Computed values

Within rVV10, Re substituting for Ta in Hf3TaSe7Te in P3m1 (1 in 4) is found to have a cell length a of 3.741 Å, a c of 25.27 Å, an average distance from the impurity site to the 6 nearest atoms of 2.669 Å and a ΔV_atom/V_atom of -0.270 %.